Computed values

[r2SCAN meta-GGA] arsenopyrite-type FeAsSe(010) slab, 5.8 Å film: surface formation energy = 1.12 J/m2
[GGA-PBEsol] Pb₂CdTe₃(101̄0) slab (space group P3̄m1), 11.6 Å film: surface formation energy = 0.38 J/m2
[PBEsol+D3(BJ)] CdAlAsSe(112̄0) slab (space group R3m), 6.2 Å film (remark: doubtful: it includes the strain energy of another functional's geometry): surface formation energy = 0.79 J/m2
[GGA-PBEsol] Hf4TaN4 (space group I4/m), (001) surface, 4.5 Å film: surface formation energy = 1.89 J/m2
[PET-OMAD-S (machine-learned potential)] BaLa₂Zn₃(110) slab (space group P4/mmm), 5.3 Å film: surface formation energy = 0.63 J/m2
[GGA-PBEsol] Rh2Pt (space group I4/mmm), (110) surface, 9.5 Å film: surface formation energy = 2.66 J/m2
[MACE-MPA-0 (machine-learned potential)] MgCd2Hg2Te5 (space group Imm2), (010) surface, 9.2 Å film: surface formation energy = 0.16 J/m2
[PBEsol+SOC] Rh2CoAl (space group Fm-3m), (110) surface, 6.3 Å film (remark: doubtful: it includes the strain energy of another functional's geometry): surface formation energy = 2.23 J/m2
[r2SCAN+SOC] BaCa₄Zn(110) slab (space group P4/mmm), 5.4 Å film (remark: doubtful: it includes the strain energy of another functional's geometry): surface formation energy = 0.45 J/m2
[PET-OMat-S (machine-learned potential)] ordered In₀.₂Ga₀.₆Al₀.₂Sb(010) slab (space group Cm), 8.8 Å film: surface formation energy = 0.43 J/m2
[GGA-PBEsol] Au₃In₃Sn(101̄1) slab (space group R3̄), 13.1 Å film: surface formation energy = 0.54 J/m2
[PBEsol+SOC] SrFe2P2 (space group I4/mmm), (101) surface, 3.6 Å film: surface formation energy = 1.61 J/m2
[vdW-DF3-opt2] BaPt2As2 (space group I4/mmm), (100) surface, 4.5 Å film (remark: doubtful: it includes the strain energy of another functional's geometry): surface formation energy = 0.97 J/m2
[r2SCAN meta-GGA] Ti2VPd8 (space group C2/m), (100) surface, 13.1 Å film (remark: doubtful: it includes the strain energy of another functional's geometry): surface formation energy = 2.11 J/m2
[vdW-DF-C09] ZnVO₃(001) slab (space group P1̄), 5.0 Å film (remark: doubtful: it includes the strain energy of another functional's geometry): surface formation energy = 0.67 J/m2
[r2SCAN meta-GGA] RbAgHgTe₂(100) slab (space group C2/m), 20.6 Å film: surface formation energy = 0.16 J/m2
[r2SCAN meta-GGA] TaRh₂(010) slab (space group Cmmm), 17.9 Å film: surface formation energy = 2.81 J/m2
[HSEsol+SOC] BaSrRhGe (space group R3m), (11-20) surface, 6.5 Å film (remark: doubtful: it includes the strain energy of another functional's geometry): surface formation energy = 0.63 J/m2
[GGA-PBEsol] BaCdS₂(001) slab (space group Pnma), 20.7 Å film: surface formation energy = 0.52 J/m2
[r2SCAN meta-GGA] Ag₃SeF₂(010) slab (space group Immm), 10.3 Å film: surface formation energy = 0.34 J/m2
[rSCAN] Na₃BrI₂(001) slab (space group Immm), 13.3 Å film (remark: doubtful: it includes the strain energy of another functional's geometry): surface formation energy = 0.20 J/m2
[vdW-DF3-opt1] Ti6C5O (space group C2/m), (010) surface, 13.6 Å film (remark: doubtful: it includes the strain energy of another functional's geometry): surface formation energy = 4.30 J/m2
[HISS] CaAgGe₂(010) slab (space group P2₁/m), 6.4 Å film (remark: doubtful: it includes the strain energy of another functional's geometry): surface formation energy = 0.71 J/m2
[r2SCAN+SOC] Y₂ScN₃(010) slab (space group Immm), 9.5 Å film: surface formation energy = 1.13 J/m2
[GGA-PBEsol] LaNiRuGe2 (space group I-4m2), (100) surface, 10.2 Å film: surface formation energy = 1.56 J/m2
[r2SCAN meta-GGA] Pu₂TaRh₉(0001) slab (space group P3̄m1), 13.6 Å film (remark: doubtful): surface formation energy = 1.85 J/m2
[MACE-MPA-0 (machine-learned potential)] ordered Cd₀.₆Hg₀.₄Se₀.₂Te₀.₈(100) slab (space group Imm2), 9.1 Å film: surface formation energy = 0.13 J/m2
[r2SCAN meta-GGA] Ta₄N₅(100) slab (space group I4/m), 10.2 Å film: surface formation energy = 2.23 J/m2
[SevenNet-l3i5 (machine-learned potential)] MnFeGe(010) slab (space group Pmmn), 7.5 Å film: surface formation energy = 1.36 J/m2
[r2SCAN meta-GGA] Mg3RhAl3Si2 (space group P-62m), (10-10) surface, 17.4 Å film: surface formation energy = 1.01 J/m2
[N12-SX] RbTlI2 (space group R-3m), (10-10) surface, 4.3 Å film (remark: doubtful: it includes the strain energy of another functional's geometry): surface formation energy = 0.16 J/m2
[GGA-PBEsol] ScAg₂Zn(001) slab (space group Cmcm), 6.9 Å film: surface formation energy = 1.31 J/m2